{"compound": "In5S7", "space_group": "C2/m", "method": "r2SCAN meta-GGA", "ρ [g/cm3]": 4.83, "E_compound − E_competing phases [meV/atom]": 84, "atomization energy per atom [eV/atom]": 3.40, "electronic density of states at the Fermi level N(EF) [per eV per atom]": 0.09}
{"compound": "La3SbS6", "space_group": "#36", "method": "r²SCAN+rVV10", "ρ [g/cm3]": 4.48, "E_compound − E_competing phases [meV/atom]": 49, "atomization energy per atom [eV/atom]": 5.33}
{"compound": "Mo2NiAs", "space_group": "#12", "method": "r2SCAN meta-GGA", "ρ [g/cm3]": 9.67, "E_compound − E_competing phases [meV/atom]": 72, "atomization energy per atom [eV/atom]": 4.82, "electronic density of states at the Fermi level N(EF) [per eV per atom]": 0.57}
{"compound": "CaV2O6", "space_group": "C2/m", "method": "r2SCAN meta-GGA", "ρ [g/cm3]": 3.57, "E_compound − E_competing phases [meV/atom]": 6, "atomization energy per atom [eV/atom]": 5.96}
{"compound": "Fe12CoGe3", "space_group": "#221", "method": "r2SCAN meta-GGA", "ρ [g/cm3]": 8.19, "E_compound − E_competing phases [meV/atom]": 64, "atomization energy per atom [eV/atom]": 4.55, "electronic density of states at the Fermi level N(EF) [per eV per atom]": 0.68}
{"compound": "Pt2Cd", "space_group": "#227", "method": "r²SCAN+rVV10", "ρ [g/cm3]": 15.96, "E_compound − E_competing phases [meV/atom]": 100, "atomization energy per atom [eV/atom]": 4.72, "electronic density of states at the Fermi level N(EF) [per eV per atom]": 0.70}
{"compound": "Co8Ni23Os", "space_group": "#123", "method": "r2SCAN meta-GGA", "ρ [g/cm3]": 9.69, "E_compound − E_competing phases [meV/atom]": 48, "atomization energy per atom [eV/atom]": 4.74, "electronic density of states at the Fermi level N(EF) [per eV per atom]": 1.14}
{"compound": "YRuIn5", "space_group": "#123", "method": "r2SCAN meta-GGA", "ρ [g/cm3]": 7.92, "E_compound − E_competing phases [meV/atom]": 1, "atomization energy per atom [eV/atom]": 3.60, "electronic density of states at the Fermi level N(EF) [per eV per atom]": 0.38}
{"compound": "Nd2MgNi2", "space_group": "#127", "method": "r2SCAN meta-GGA", "ρ [g/cm3]": 6.59, "E_compound − E_competing phases [meV/atom]": 13, "electronic density of states at the Fermi level N(EF) [per eV per atom]": 0.69}
{"compound": "Sr3CuAu2", "space_group": "#63", "method": "r²SCAN+rVV10", "ρ [g/cm3]": 6.99, "E_compound − E_competing phases [meV/atom]": 20, "atomization energy per atom [eV/atom]": 3.46, "electronic density of states at the Fermi level N(EF) [per eV per atom]": 0.57}
{"compound": "kesterite Cu2ZnSnSe4", "method": "r²SCAN+rVV10", "ρ [g/cm3]": 5.71, "E_compound − E_competing phases [meV/atom]": 8, "atomization energy per atom [eV/atom]": 3.47, "experiment": "density = 5.67 g/cm³"}
{"compound": "Ba3YO4", "space_group": "#12", "method": "r2SCAN meta-GGA", "ρ [g/cm3]": 6.25, "E_compound − E_competing phases [meV/atom]": 72, "atomization energy per atom [eV/atom]": 5.58, "electronic density of states at the Fermi level N(EF) [per eV per atom]": 0.23}
{"compound": "Sr7PbBi2O2", "space_group": "#139", "system": "spin-restricted", "method": "r²SCAN+rVV10", "ρ [g/cm3]": 5.96, "atomization energy per atom [eV/atom]": 4.01}
{"compound": "Sr2Hf7O16", "space_group": "#148", "method": "r²SCAN+rVV10", "ρ [g/cm3]": 8.99, "E_compound − E_competing phases [meV/atom]": 6, "atomization energy per atom [eV/atom]": 7.65}
{"compound": "YNi3P2", "space_group": "#12", "method": "r2SCAN meta-GGA", "ρ [g/cm3]": 6.79, "E_compound − E_competing phases [meV/atom]": 9, "atomization energy per atom [eV/atom]": 5.13, "electronic density of states at the Fermi level N(EF) [per eV per atom]": 0.50}
{"compound": "MnCo2Ga3", "space_group": "#123", "method": "r2SCAN meta-GGA", "ρ [g/cm3]": 8.51, "E_compound − E_competing phases [meV/atom]": 54, "atomization energy per atom [eV/atom]": 3.69, "electronic density of states at the Fermi level N(EF) [per eV per atom]": 0.44}